| formula | symmetry | system | method | remark | result |
|---|---|---|---|---|---|
| MgNiO$_2$ | P4/mmm | temperature: 300, mass of: Mg, mass: 58.7 | Boltzmann equation in r²SCAN+U, with Mg's mass set to 58.7 | without scattering by spins | Tr(κ$_{ph}$)/3 at room temperature from the phonon Boltzmann equation at the r2SCAN+U level, with one atomic species assigned a different mass 38.25 W m⁻¹ K⁻¹; phonon thermal conductivity κ$_{ph}$ in the best heat-conducting direction at room temperature with the mass of one atomic species altered (Boltzmann transport, r2SCAN with a Hubbard U correction) 39.65 W m⁻¹ K⁻¹; lowest directional κ$_L$ at room temperature (r2SCAN+U, phonon BTE, one element's mass altered) 35.45 W m⁻¹ K⁻¹; lattice thermal conductivity anisotropy ratio κ$_{max}$/κ$_{min}$ at room temperature (BTE, r2SCAN+U, one element's mass changed) 1.12; isotopically pure κ$_{lat}$ at room temperature (orientational average, phonon BTE, r²SCAN+U, mass substitution on one element) 39.79 W m⁻¹ K⁻¹; lattice thermal conductivity along the a axis at room temperature from the Boltzmann transport equation using r²SCAN+U, with the mass of one element altered 39.65 W m⁻¹ K⁻¹ |
| NaNbS$_2$ | P6$_3$/mmc | - | HSE06 | - | calculated direct band gap 1.82 eV |
| Mn3Ni2Zn | C2/m | (001) surface | r2SCAN | - | E$_{surf}$ 2.06 J/m2 |
| alpha-bismuth tantalate | - | (111) face | r2SCAN | - | E$_{surf}$ 0.93 J/m2 |